First-principles data

Formula	Space group	Case	Theory	Remark	Electron band mass [mₑ]
rubidium trisulfide	Cmc2_1, No. 36	biaxially strained by -1% in the (100) plane	PBE	-	0.65
ReVS3Te	Pmn2_1, No. 31	-	PBE+D3(BJ)	doubtful: the gap is so narrow that the bands may be inverted	0.51
SrAl2TiO6	P4/mmm, No. 123	lattice fixed to that of SrAl2ZrO6	PBE	-	0.91
β-lithium metatitanate	-	biaxially strained by -1% in the (100) plane	PBEsol	-	1.64